First-principles data

Formula; Space group; Functional; Density of states at the Fermi energy [per eV per atom]
YMgRh2; Fm-3m; DFT-r2SCAN; 0.43